First-principles data

- GaN, Li_Ga center, charge -1, spin 1/2, about C3v symmetry, nucleus: Ga with 4 N at 1.88 to 1.97 Å, 3.87 Å from the atom with the most spin, mean of 6 alike: HSE06 hybrid DFT nuclear quadrupole coupling constant (NQCC) of gallium-69 -21.4 MHz, quadrupolar asymmetry parameter ηQ 0.24, net spin within the atom's Voronoi cell -0.001 electrons